First-principles data

## Ga<sub>6</sub>P<sub>2</sub>As<sub>3</sub>Sb (P3m1), on the lattice of In6P2As3Sb
LDA results
density of states within about 0.4 eV of the Fermi level: 0.434 states/eV per atom

## Ca3Ga8 (Immm)
r2SCAN+rVV10 results
density of states within about 0.4 eV of the Fermi level: 0.309 states/eV per atom

## La-123 (La-123), -1% biaxial strain in the (001) plane
WC results
density of states within about 0.4 eV of the Fermi level: 0.470 states/eV per atom

## AuAlSb4O12 (P2/m, #10), -1.6% biaxial strain in the (010) plane
r2SCAN results
remark: doubtful
density of states within about 0.4 eV of the Fermi level: 0.090 states/eV per atom

## NbZr<sub>3</sub>O<sub>8</sub> (Pmm2)
PBEsol results
remark: doubtful
density of states within about 0.4 eV of the Fermi level: 0.306 states/eV per atom

## NbTaSi2 (Pmm2), at 2.5 GPa
r2SCAN results
density of states within about 0.4 eV of the Fermi level: 0.435 states/eV per atom

## ZrPt<sub>3</sub>Se<sub>8</sub> (P2/m), at 2 GPa
PBE results
density of states within about 0.4 eV of the Fermi level: 0.277 states/eV per atom

## SrV<sub>2</sub>C<sub>2</sub> (P4mm), no spin
PW91 results
density of states within about 0.4 eV of the Fermi level: 0.730 states/eV per atom

## WMoO4 (P21/c)
PBEsol results
density of states within about 0.4 eV of the Fermi level: 0.298 states/eV per atom

## Be<sub>5</sub>Fe<sub>2</sub>Al<sub>4</sub> (C2/m), -1.2% biaxial strain in the (001) plane
PBE results
density of states within about 0.4 eV of the Fermi level: 0.379 states/eV per atom
energy relative to the unstrained cell: 3.273 meV/atom
mean in-plane stress, positive in tension: -3.865 GPa

## Ti<sub>2</sub>NbN<sub>3</sub> (Cmmm)
LDA results
density of states within about 0.4 eV of the Fermi level: 0.412 states/eV per atom

## In<sub>7</sub>GaZrSe<sub>7</sub> (P3m1)
rev-vdW-DF2 results
density of states within about 0.4 eV of the Fermi level: 0.378 states/eV per atom

## VW<sub>2</sub>MoS<sub>8</sub> (P-6m2)
PBE+D3(BJ) results
density of states within about 0.4 eV of the Fermi level: 0.157 states/eV per atom
spin polarisation near the Fermi level: -22.28 %
largest spin moment on one atom: 0.727 μB

## In2PI (P3m1), -0.8% biaxial strain in the (0001) plane
LDA results
density of states within about 0.4 eV of the Fermi level: 0.204 states/eV per atom

## AuCuSn<sub>2</sub> (P3m1), -3.6% biaxial strain in the (0001) plane, other dimensions held
r2SCAN results
density of states within about 0.4 eV of the Fermi level: 0.298 states/eV per atom
energy relative to the unstrained cell: 39.95 meV/atom
mean in-plane stress, positive in tension: -9.041 GPa

## W3TaSe4Te4 (Pmm2)
PBE+D3(BJ) results
density of states within about 0.4 eV of the Fermi level: 0.259 states/eV per atom

## SiSb<sub>2</sub> (Pa-3)
PBEsol results
density of states within about 0.4 eV of the Fermi level: 0.412 states/eV per atom

## ZrMo2ReS8 (P3m1, #156), +1.2% biaxial strain in the (0001) plane
GFN1-xTB (tight binding) results
remark: doubtful: it relaxed to a cell whose proportions differ from the given one's by over 8%
density of states within about 0.4 eV of the Fermi level: 0.266 states/eV per atom
energy relative to the unstrained cell: 3.010 meV/atom
mean in-plane stress, positive in tension: 2.158 GPa

## GeBiGa<sub>3</sub>Te<sub>7</sub> (P3m1), +1.5% biaxial strain in the (0001) plane
LDA results
remark: doubtful: the average over energy may be far from the value at the Fermi level itself, and can even change the other way
density of states within about 0.4 eV of the Fermi level: 0.380 states/eV per atom

## CoNi<sub>4</sub>Si<sub>10</sub> (R-3m), -0.75% uniaxial strain along [0001]
PBEsol results
density of states within about 0.4 eV of the Fermi level: 0.229 states/eV per atom
energy relative to the unstrained cell: 0.595 meV/atom
uniaxial stress, positive in tension: -1.990 GPa

## Nb2W2S7Se (P3m1), +3% uniaxial strain along [1-100]
LDA results
remark: doubtful
density of states within about 0.4 eV of the Fermi level: 0.366 states/eV per atom

## GaAlBAs<sub>3</sub> (Cm)
rev-vdW-DF2 results
density of states within about 0.4 eV of the Fermi level: 0.039 states/eV per atom

## HfWO<sub>4</sub> (Pc), +1% biaxial strain in the (001) plane, other dimensions held
LDA results
density of states within about 0.4 eV of the Fermi level: 0.335 states/eV per atom
energy relative to the unstrained cell: 3.834 meV/atom
mean in-plane stress, positive in tension: 5.609 GPa

## orthorhombic WNb2ReS8 (Pmm2)
r2SCAN+D3(BJ) results
density of states within about 0.4 eV of the Fermi level: 0.251 states/eV per atom

## ordered VTa<sub>0.5</sub>Nb<sub>0.5</sub>O<sub>4</sub> (Pm), no spin
vdW-DF-C09 results
density of states within about 0.4 eV of the Fermi level: 0.700 states/eV per atom

## MnGa4 (Im-3m)
PBEsol results
remark: doubtful
density of states within about 0.4 eV of the Fermi level: 0.355 states/eV per atom

## MgSb<sub>2</sub> (Amm2)
PBEsol results
density of states within about 0.4 eV of the Fermi level: 0.456 states/eV per atom
energy relative to the P21/m structure: 42.20 meV/atom

## CoMo<sub>3</sub> (R-3m)
PBE results
remark: not the ground state
density of states within about 0.4 eV of the Fermi level: 1.204 states/eV per atom
largest spin moment on one atom: 1.417 μB

## PdCl<sub>2</sub> (palladium(II) chloride) (Pnnm), on the lattice of CrCl2
revTPSS results
density of states within about 0.4 eV of the Fermi level: 0.457 states/eV per atom

## MnFeCo<sub>6</sub>Si<sub>8</sub> (R3)
PBE results
density of states within about 0.4 eV of the Fermi level: 0.599 states/eV per atom
spin polarisation near the Fermi level: -25.84 %
largest spin moment on one atom: 0.512 μB

## Nb5MoC3B3 (P3m1), at 2.5 GPa
MS2 results
density of states within about 0.4 eV of the Fermi level: 0.419 states/eV per atom

## ordered Ta<sub>0.5</sub>Nb<sub>0.5</sub>O<sub>2</sub> (P2<sub>1</sub>/c)
PBE results
density of states within about 0.4 eV of the Fermi level: 0.427 states/eV per atom